Rh interstitial in a-Zr2Al2O7, net charge +1, mean of the cells
functional: PBEsol on r²SCAN geometries
remark: not checked against measurements; a learned potential made the glass; an electronic state is unsure; a lower path may be missing
overall barrier to travel 10 Å from the most stable position: 2.63 eV

interstitial Ti in OSG (SiCOH) (a quarter of bridging linkages CH2), net charge 0, mean of the cells
functional: PBEsol on r²SCAN geometries
remark: not checked against measurements; the glass is a bond-switching model; an electronic state is unsure; charge or spin leaves the guest in some cells; a lower path may be missing
overall barrier to travel 10 Å from the most stable position: 2.40 eV

an extra Ag atom in amorphous La2Si2O7, charge +1, mean over cells
functional: r²SCAN+rVV10 on r²SCAN geometries
remark: not checked against measurements; a learned potential made the glass
overall barrier to travel 10 Å from the most stable position: 1.77 eV

extra La atom in porous organosilicate dielectric (SiCOH) with 2 CH3 : 3 Si, net charge +1, mean of the cells
functional: r²SCAN+rVV10 on r²SCAN geometries
remark: not checked against measurements; the glass is a bond-switching model; a lower path may be missing; a saddle is unconfirmed
overall barrier to travel 10 Å from the most stable position: 3.12 eV